With DFT (PBE), we obtain for the (010) surface of LiPbOI (space group C2/m) (10.1 Å film) a mean nearest-neighbour distance of 2.167 Å, a separation of the film's two opposite outermost atomic planes of 9.628 Å and a shortest interatomic distance d_min of 1.799 Å.